Calculations on ordered In0.25Ga0.75Te0.5S0.5 (space group Pm) with DFT (r2SCAN) (remark: doubtful: it includes the strain energy of another functional's geometry) yield a ΔH_mix relative to Ga2TeS (R3m) and In2TeS (R3m) of 45.65 meV atom⁻¹.